crystal  case  method  remark  substitution energy (Ru taken from solid Ru, Si returned to solid Si) [eV]  segregation energy (from the like site 5.4 Å deep, negative if this site is favored) [eV]
C49-TiSi2(021), Si-terminated, with one top-plane Si replaced by Ru  cell axes a < c < b, Ru moves off the lattice site on relaxation  r²SCAN+rVV10 on rescaled rev-vdW-DF2 geometries  the same calculation in rev-vdW-DF2 missed its lab check on pure metals; the real surface would probably be partly covered by its own adatoms  1.22  0.04